compound; system; method; TS distance between the two Si atoms that become bonded [Å]; TS distance between the H and Si atoms that become bonded [Å]; R(Si-H) in the transition-state geometry, bond broken [Å]; lower bound on the TS imaginary frequency [1/cm]
stepped silicon (001)-(2×1) surface, nonrebonded SB edge structure, all other surface sites capped by H; reaction SiH4(g) → SiH3* + H* (dissociative adsorption) at two neighbouring atoms of a step's edge (bare Si and bare Si), 4.73 nm² surface cell; r²SCAN+rVV10; 3.22; 1.72; 1.64; 76